Calculated properties

* α-ZnP2O6 (space group C2/c): DFT (r2SCAN) total magnetic moment per atom 0.00 Bohr magnetons per atom
* cubic Ba2NiWO6 (space group Fm-3m): hybrid DFT (HSE06) total magnetic moment per atom 0.00 Bohr magnetons per atom
* cubic AlMo4S8 (space group F-43m): DFT (r2SCAN) (remark: the magnetic order is undecided) total magnetic moment per atom 0.08 Bohr magnetons per atom
* Nb2CP MAX phase: DFT (r2SCAN) total magnetic moment per atom 0.00 Bohr magnetons per atom
* monoclinic InAl2P3 (space group Cc): r2SCANh total magnetic moment per atom 0.00 Bohr magnetons per atom
* monoclinic HoTaO4 (space group C2/c): DFT (r2SCAN) (remark: 4f moments left out) total magnetic moment per atom 0.00 Bohr magnetons per atom
* rhombohedral Hf4PdC3 (space group R-3m): r2SCAN+rVV10 total magnetic moment per atom 0.00 Bohr magnetons per atom
* rhombohedral Ca3Al2O6 (space group R3): hybrid DFT (HSE06) total magnetic moment per atom 0.00 Bohr magnetons per atom
* rhombohedral Cd2SiO4 (space group R-3): DFT (r2SCAN) total magnetic moment per atom 0.00 Bohr magnetons per atom
* cubic CaPt (space group Pm-3m): DFT (r2SCAN) total magnetic moment per atom 0.00 Bohr magnetons per atom
* Cu2SnTeSe2 (space group Cmc21): HSE06+D3 total magnetic moment per atom 0.00 Bohr magnetons per atom
* Ti6TlBi (space group Pm-3): DFT (r2SCAN) total magnetic moment per atom 0.84 Bohr magnetons per atom
* orthorhombic BaNb2O6 (space group C222_1): hybrid DFT (HSE06) total magnetic moment per atom 0.00 Bohr magnetons per atom
* monoclinic La2YC6 (space group C2/m): optB86b-vdW total magnetic moment per atom 0.00 Bohr magnetons per atom
* orthorhombic Sr2CoO3 (space group Immm): DFT (r2SCAN) (remark: the magnetic order is undecided) total magnetic moment per atom 0.00 Bohr magnetons per atom
* SrRh4Sb2 (space group I4/mcm): r2SCAN+rVV10 total magnetic moment per atom 0.18 Bohr magnetons per atom